Calculated properties

PBEsol predicts that ordered In0.6Al0.4P0.8Sb0.2 in Imm2, No. 44 has a volume of 25 Å³/atom.
r2SCAN gives Mg2PbS3 in P-3m1, No. 164 a mean electron mass of 0.42 m_e.